Simulation summary

Ta2ThCaO8 [C2, no. 5] / r2SCAN / net spin moment: 0.00 μ_B/atom
AlBe16Pd4Li3 [P-43m, no. 215], spin-orbit: if heavy / r2SCAN / 300 K resistivity of 8-nm-wide square nanowires from r2SCAN, corrected for spin-orbit interaction where applicable: 38.0 uOhm cm
Al2Zr3SiC5 [P6_3mc, no. 186] / r2SCAN+rVV10 / density: 5.21 g/cc / decomposition energy (negative if stable): 164 meV/atom / energy of cohesion: 6.80 eV per atom / density of states at the Fermi level: 0.17 per eV per atom
HfAlB4 [P6/mmm], spin-orbit: if heavy / the bands' velocities (r2SCAN, with PBEsol's spin-orbit correction) / plasma energy ħω_p calculated with r2SCAN, including any SOC shift: 5.68 eV
Na2W2O7 [C2] / r2SCANh, of the electrons alone, at long wavelengths / birefringence: 0.239 / refractive index (RI): 1.859
Li2SiS3 [Cmc2_1, no. 36] / G0W0 from r2SCAN / calculated energy difference between the lowest direct and fundamental quasiparticle gaps (G₀W₀ including spin–orbit coupling): 0.21 eV
GeSbSe [Pnna], temperature: 300 / r2SCAN+rVV10 / highest principal lattice thermal conductivity (LTC) at 300 K from an r2SCAN phonon BTE calculation: 2.68 W/m·K / κL (avg., isotopically pure, 300 K, r2SCAN-BTE): 1.96 W/m·K / Γ_4ph/Γ_total of heat-carrying phonons at 300 K (r2SCAN, BTE): 13.8 % / thermal-conductivity-weighted median phonon mean free path at 300 K from r2SCAN BTE calculations: 59.3 nm / BTE-calculated LTC along the a axis at 300 K using r2SCAN: 2.49 W/m·K / lattice thermal conductivity along the b axis at 300 K (BTE, r2SCAN): 2.68 W/m·K
Ru3Ti3AsP2 [P3, no. 143] / r2SCAN / shear modulus: 96 GPa / tensile modulus: 251 GPa
Ge3SiS8 [P2_1/m, no. 11] / optB86b-vdW / density: 3.09 g/cc / decomposition energy (negative if stable): 26 meV/atom
Cr2Fe2As2O9 [Pbam, no. 55] / r2SCAN+U / net spin moment: 0.00 μ_B/atom
MgAg2SiSe4 [I-42m, no. 121] / HSE06 / calculated min. direct gap: 1.86 eV
Al5CuMo2 [P-4m2, no. 115] / revTPSS / ΔHf: -0.31 eV per atom
AlIn3GeSiAs4 [Pmn2_1, no. 31] / r2SCAN+rVV10 / ΔHf: -0.31 eV per atom
Au3Pt [P6_3/mmc, no. 194] / r2SCAN / volume: 16.9 Å3/atom
Mo3GeSi5 [Fmm2, no. 42] / PBEsol / net spin moment: 0.00 μ_B/atom
YTlO3 [P-3c1, no. 165] / r2SCAN / ΔHf: -2.31 eV per atom
SnCaN2 [Fd-3m, no. 227] / r2SCAN / decomposition energy (negative if stable): 6 meV/atom
Lu2ZnS4 [Fd-3m] / r2SCAN+rVV10 with independent particles and HSE06's gap, at long wavelengths / Δn(ω→0) in the IPA: 0.000 / static refractive index in the independent-particle approximation: 2.42
Ti7La4Pb4O24 [P3, no. 143], (0001) face / r2SCAN / specific surface energy: 0.92 J/m²
LiGa3SnP4 [R3m], (11-20) surface / r2SCAN+rVV10 / specific surface energy: 0.94 J/m²
ThNd7B48 [Pm-3m, no. 221] / r2SCAN, from the optical spectrum / free-carrier plasma energy: 5.38 eV
Sc3MgZr4VTc15 [P3m1], spin-orbit: if heavy / anisotropic Eliashberg theory in r2SCAN / anisotropic Migdal–Eliashberg critical temperature Tc (r²SCAN, SOC-corrected where applicable): 10.0 K
NbCa4Li3Si4 [P-43m, no. 215] / HSE06 / calculated E_gap: 0.53 eV
TlPbCuGeO4 [P21/c] / r2SCAN+U / shear modulus: 11 GPa / tensile modulus: 28 GPa